DFT results

With GFN1-xTB (tight binding), we obtain for a P_Se center (next to 3 Ti) in trigonal MoTiS2Se2 (space group P3m1, #156) (site fraction 1/8) (remark: doubtful: it relaxed to a cell whose proportions differ from the given one's by over 8%) an electronic DOS in a window of about ±0.4 eV centered on the Fermi energy of 0.516 states/eV per atom.
Calculations on monoclinic Ge3Si2C (space group Cm, #8) with MS2 yield an electronic DOS in a window of about ±0.4 eV centered on the Fermi energy of 0.077 states/eV per atom.
Calculations on tetragonal PdPtCo2Si2 (space group P-4m2, #115) with DFT (PBE) yield an electronic DOS in a window of about ±0.4 eV centered on the Fermi energy of 0.530 states/eV per atom.
With r2SCAN meta-GGA, we obtain for a Nb_Mo center (3-fold site) in rhombohedral Mo2Hf2C3 (space group R3m, #160) (site fraction 1/8) an electronic DOS in a window of about ±0.4 eV centered on the Fermi energy of 0.415 states/eV per atom.
Calculations on monoclinic NiCo4Si10 (space group C2/m, #12) with DFT (PBE) yield an electronic DOS in a window of about ±0.4 eV centered on the Fermi energy of 0.292 states/eV per atom.
Calculations on orthorhombic WSnNb2S4Se4 (space group Pmm2, #25) with LDA (VWN) yield an electronic DOS in a window of about ±0.4 eV centered on the Fermi energy of 0.464 states/eV per atom.
Calculations on a Sb_Ge center (next to 3 Sn and 3 Zr) in trigonal Zr4Ge3Sn (space group P3m1, #156) (doped with 16.7% antimony, biaxially strained by +2.4% in the ordered crystal's own (0001) plane) with DFT-LDA yield an electronic DOS in a window of about ±0.4 eV centered on the Fermi energy of 0.794 states/eV per atom.
Calculations on Al substituting for Si (next to 3 Nb, 9 Si and 2 Ta) in Ta2NbSi6 (space group C222) (16.7% Al) with DFT (PBEsol) yield an electronic DOS in a window of about ±0.4 eV centered on the Fermi energy of 0.262 states/eV per atom.
With DFT (PBE), we obtain for orthorhombic NbTiN2 (space group Pmm2, #25) an electronic DOS in a window of about ±0.4 eV centered on the Fermi energy of 0.574 states/eV per atom.
Calculations on an In_Cd center in D019 Cd3Mg (space group P63/mmc, #194) (site fraction 1/18) with DFT (PBE) (remark: doubtful) yield an electronic DOS in a window of about ±0.4 eV centered on the Fermi energy of 0.314 states/eV per atom.
With r2SCAN meta-GGA, we obtain for a W_Ta center in tetragonal NbTaTiC3 (space group I4mm, #107) (site fraction 1/5) an electronic DOS in a window of about ±0.4 eV centered on the Fermi energy of 0.313 states/eV per atom.
With r2SCAN meta-GGA, we obtain for Cu substituting for Pt in Mo6PtAl (space group Pm-3) (1 in 4) an electronic DOS in a window of about ±0.4 eV centered on the Fermi energy of 0.636 states/eV per atom.
With r2SCAN+rVV10, we obtain for a neutral Mo vacancy (site 1 of 2) in Mo3CrN4 (space group P-3m1) (32-atom cell) an electronic DOS in a window of about ±0.4 eV centered on the Fermi energy of 0.399 states/eV per atom, a spin polarization P close to the Fermi level of 2.56 %, a total magnetization of the cell of 10.92 μ_B and a highest spin magnetic moment among all atomic sites of 2.263 μ_B.
Calculations on Al substituting for Hg in PrHg2Cd (space group Fm-3m) (25% Al) with LDA (VWN) (remark: not the ground state) yield an electronic DOS in a window of about ±0.4 eV centered on the Fermi energy of 2.209 states/eV per atom, a spin polarization P close to the Fermi level of 79.68 %, a total magnetization of the cell of 4.682 μ_B and a highest spin magnetic moment among all atomic sites of 2.142 μ_B.
Calculations on Co substituting for Ni in PtNiSi2 (space group Pmc21) (1 in 8) with DFT (PBE) yield an electronic DOS in a window of about ±0.4 eV centered on the Fermi energy of 0.266 states/eV per atom.
With r2SCAN+rVV10, we obtain for Ge substituting for C in Hf2TiCN2 (space group P3m1) (1 in 4) an electronic DOS in a window of about ±0.4 eV centered on the Fermi energy of 0.286 states/eV per atom.
With PW91, we obtain for elpasolite VKRb2F6 (remark: doubtful) an electronic DOS in a window of about ±0.4 eV centered on the Fermi energy of 0.384 states/eV per atom and a spin polarization P close to the Fermi level of 100 %.
With vdW-DF-C09, we obtain for Ti3Ta3Al2C4 (space group P3m1) an electronic DOS in a window of about ±0.4 eV centered on the Fermi energy of 0.344 states/eV per atom.
With BLYP, we obtain for a neutral N_i center in hexagonal NbB2 (periodic cell with 24 atoms) an electronic DOS in a window of about ±0.4 eV centered on the Fermi energy of 0.326 states/eV per atom.
With r2SCAN meta-GGA, we obtain for hexagonal AlTa4C3 (space group P63/mmc, #194) an electronic DOS in a window of about ±0.4 eV centered on the Fermi energy of 0.294 states/eV per atom.
With DFT (PBE), we obtain for orthorhombic Pt4CuLa (space group Cmmm, #65) an electronic DOS in a window of about ±0.4 eV centered on the Fermi energy of 0.625 states/eV per atom.
Calculations on β-Sb2Te3 with DFT (PBEsol) yield an electronic DOS in a window of about ±0.4 eV centered on the Fermi energy of 0.575 states/eV per atom.
With r2SCAN meta-GGA, we obtain for tetragonal Fe2KAs2 (space group I4/mmm, #139) an electronic DOS in a window of about ±0.4 eV centered on the Fermi energy of 0.610 states/eV per atom, a spin polarization P close to the Fermi level of -21.27 % and a highest spin magnetic moment among all atomic sites of 1.406 μ_B.
Calculations on monoclinic Pb3SnSi4C5Ge3 (space group Pm, #6) with DFT-LDA yield an electronic DOS in a window of about ±0.4 eV centered on the Fermi energy of 0.203 states/eV per atom.